r2SCAN with spin–orbit coupling gives Zn4MnSe5 [I-4, No. 82] a magneto-crystalline anisotropy energy density K_MCA of 0.015 MJ/m³ and an anisotropy energy E_ani of 0.021 meV per magnetic atom.
r²SCAN predicts that Mo4InGaC2 [P-6m2, No. 187] has an average Bader volume per Mo atom of 14.2 Å^3, an average Bader volume per In atom of 19.9 Å^3, an average Bader volume per Ga atom of 16.3 Å^3 and an average Bader volume per C atom of 9.3 Å^3.
r²SCAN gives Cs2PbF5 [Immm, No. 71] an optical absorption per unit volume of a small spherical particle in water between 400 and 700 nm of 0.27 μm²/μm³ and an optical absorption per unit volume of a small spherical particle in water between 700 and 1350 nm of 12 μm²/μm³.
r²SCAN gives Bi6SbO12 [R-3, No. 148] an ε_2 at 0.5 eV excluding the intraband (Drude) term of 4.4, an ε_2 at 0.75 eV excluding the intraband (Drude) term of 2.1, an ε_2 at 1 eV excluding the intraband (Drude) term of 0.55, an ε_2 at 1.25 eV excluding the intraband (Drude) term of 1.5, an ε_2 at 1.5 eV excluding the intraband (Drude) term of 1.1 and an ε_2 at 2 eV excluding the intraband (Drude) term of 0.56.
r²SCAN gives Rb3Ba2PuO6 [C2/m, No. 12] an E_above_hull of 0.0 meV atom⁻¹, an atomisation energy per atom of 4.70 eV per atom, a ρ_calc of 5.94 g cm⁻³ and a ΔH_f (incl. SOC) of -2.513 eV per atom.
r²SCAN gives LiYbW2O8 [P2/c, No. 13] a spacing between the uppermost valence band and the next one of like spin of 0.00 eV.
r2SCAN+rVV10 predicts that Sr2TeS [P4/mmm, No. 123] has a B/G of 1.53, a longitudinal sound velocity v_L of 4.33 km/s, a transverse sound velocity of 2.55 km/s, a mean acoustic wave velocity of 2.83 km/s, a θ_D of 264 K and a minimum lattice thermal conductivity κ_min of 0.52 W/m-K.
r2SCAN+rVV10 predicts that Pa6P2Te3S [C2/m, No. 12] has a position of the reflectivity dip of 520 nm and a R_min at the reflectivity dip of 29 %.
r²SCAN gives LaFeRhGe2 [I-4m2, No. 119] a number of electrons in occupied 4d states per Rh atom of 8.4, a mean energy of the filled rhodium 4d states measured from the Fermi level of -2.81 eV, a number of electrons in occupied 4s states per Ge atom of 1.4, a mean energy of the filled germanium 4s states measured from the Fermi level of -9.18 eV, a number of electrons in occupied 4p states per Ge atom of 2.9 and a mean energy of the filled germanium 4p states measured from the Fermi level of -3.24 eV.
r²SCAN gives HfZr5In2 [Pbam, No. 55] an optical absorption per unit volume of a small spherical particle in water between 400 and 700 nm of 15 μm²/μm³ and an optical absorption per unit volume of a small spherical particle in water between 700 and 1350 nm of 4.4 μm²/μm³.
r²SCAN gives ScRe2 [P6_3/mmc, No. 194] a B_0 of 239 GPa.
r²SCAN gives Sr12MgAu5 [Immm, No. 71] a magnetic moment per atom of 0.01 Bohr magnetons per atom.